Computed values

[rev-vdW-DF2] α-Al2O3 (R-3c, no. 167): energy above this structure for a polymorph in space group Pna21 = 0.022 eV/atom, energy above this structure for a polymorph in space group C2/m = 0.020 eV/atom